Simulation summary

compound & symmetry & method & result \\
\hline
tetragonal AuGa$_{4}$Ir$_{3}$La$_{2}$ & P$\bar{4}$m2 & DFT (r2SCAN) & electronic DOS at the Fermi energy 0.69 per eV per atom \\
Ta4Mn3Co & Pmmm & DFT (r2SCAN) & reflectance (λ = 450 nm) 57 %; reflectance (λ = 550 nm) 57 %; reflectance (λ = 633 nm) 57 %; reflectance (λ = 650 nm) 57 % \\
tetragonal AsMn$_{2}$O$_{6}$ & P4$_{2}$/mnm & r²SCAN+U & calculated full band gap of the gapped spin channel 2.10 eV \\
orthorhombic NbW$_{5}$ & Cmmm & DFT (r2SCAN) & volume-normalized absorption cross section of a small nanosphere in water (400–700 nm) 11 μm²/μm³; volume-normalized absorption cross section of a small nanosphere in water (700–1350 nm) 4.4 μm²/μm³ \\
InTi2Br8 & C2/m & r²SCAN+U+rVV10 & effective hole mass along a direction tilted 19° from the c axis 1.0 mₑ; effective hole mass along a direction tilted 19° from the normal to the b–c plane 7.9 mₑ; hole effective mass along b 8.5 mₑ \\
tetragonal In$_{4}$Mg$_{2}$Sr & I4/mmm & DFT (r2SCAN) & volume per atom 25.9 Å3/atom \\
trigonal Ba$_{2}$N$_{2}$O$_{12}$Si$_{6}$Sr & P$\bar{3}$ & DFT (r2SCAN) & magnitude of C$_{Q}$(N) 1.55 MHz; highest NQR transition frequency for N 1.17 MHz \\
ScRhIrSn & I-4m2 & DFT (r2SCAN) & V$_{zz}$(Sn) 0.92 ×10²¹ V/m²; EFG asymmetry (Sn) 0.00 \\